DFT results

Formula; Space group; Case; Method; Remark; Ionization energy [eV]; measured
Bi2Te2S; R3m, #160; sheet, 3 layers; PBE+D3(BJ); doubtful; 4.17; -
Al3Ga3As4Sb2(010); Cm, #8; 18.8 Å film; r2SCAN; -; 4.91; -
Ga2PAs; P3m1; (11-20) surface, 3.9 Å film; HSE06@PBE; -; 6.08; -
BiSbSe3; -; As_Bi in a sheet, 1 in 7; PBE; -; 5.54; -
ordered CdSe0.5Te0.5(11-20); P3m1, #156; 6.8 Å film; PBE; -; 5.62; -
ordered Sc0.5Ga0.5N(10-10); R-3m, #166; 4.5 Å film; PBEsol; -; 3.05; -
wurtzite InSb(10-10); -; 15.9 Å film; HSE06; -; 4.86; InSb (F-43m): ionisation energy 4.9 eV
vacancy-ordered double perovskite Cs2SnCl6(111); Fm-3m, #225; 6.0 Å film; PBEsol; -; 6.85; -
CuPt-ordered In0.5Ga0.5Sb(11-20); -; 6.8 Å film; HSE06; -; 4.97; -
AlBNP; P3m1; (11-20) surface, 11.1 Å film; PBE; -; 4.98; -
chalcopyrite In0.5Ga0.5P(110); -; 4.0 Å film; PBEsol; -; 5.51; -
AlCl3; C2/m; sheet, 1 layer; HSE06@PBE; -; 8.88; -
brucite MgH2O2; -; sheet, 3 layers; HSE06@PBE; -; 5.88; -
wurtzite AlAs(10-10); P63mc, #186; 10.4 Å film; HSE06@PBE; -; 5.76; AlAs (F-43m): ionisation energy 6 eV
GeTiO3; R-3, #148; sheet, 1 layer; rSCAN; -; 6.08; -
GaAlO3; R-3; (0001) surface, 17.9 Å film; r2SCAN; -; 6.88; -